[B3LYP-D4/C-PCM] intermediate in the aqueous oxidation of the Ge-Si bond of GeH2(OH)-SiH3 (a cluster model of SiGe) by H2O2 with F⁻, 3 further explicit waters, etchant at 1 mol/L, its parts already together, multistep oxidation; at this point: with the bond whole: Ge–Si distance to the leaving group = 2.416 angstrom
[HSE06 ΔSCF on r2SCAN geometries] amorphous 5:1:3 indium-gallium-zinc oxide, O atom (neighbours Zn at 1.89 Å (which has 4 O), Zn at 2.01 Å (4 O), Zn at 2.02 Å (4 O), In at 2.31 Å (5 O); 3.3 Å from the defect) at an O vacancy (charge +2; the missing O was bonded to 2 In and 2 Zn; nearest metals In at 2.1 Å, Zn at 2.4 Å, In at 2.5 Å, Zn at 2.7 Å and Zn at 2.9 Å) (remark: not checked against measurements; a learned potential made the glass; includes a lasting rearrangement of the glass; without the cell's charged background, about 0.2 eV higher per unit of positive charge): O 1s XPS binding energy shift vs. the mean over O atoms in the defect-free film = -0.28 eV
[GGA-PBEsol] amorphous SiO2 surface model (OH coverage = 4.1 nm⁻²), band of the Si-O stretch of OH bonded to Si (mixed with the bend of OH bonded to Si; motion of the slab's own bonds; the higher in wavenumber of 2 such; one mode per cell) at the reacting site after the step O-H* + SiCl4 → O-SiCl3* + HCl, 1.5 nm² supercell (remark: such values missed their lab check in r2SCAN+rVV10; one small patch, and a learned potential made the glass; another conformer than in r2SCAN+rVV10; the product may have lower forms; less sure, as it couples to atoms that were held): harmonic normal-mode frequency = 934 cm-1
[harmonic transition-state theory on RPBE//rev-vdW-DF2] SiH2I2* → SiH2I* + I* on Co-precovered, Si-terminated CoSi2(111) (5.4 Co/nm²), 1.12 nm² surface supercell (remark: an adsorbed state may be short-lived; it may split as it lands; the saddle has no imaginary mode on a rigid slab; the barrier may be too low, as DFT didn't follow the whole path; an earlier saddle may be higher): log10 of the forward rate coefficient in s⁻¹ at 200 °C = 10.6, log10 of the forward rate coefficient in s⁻¹ at 300 °C = 10.9, log10 of the forward rate coefficient in s⁻¹ at 400 °C = 11.2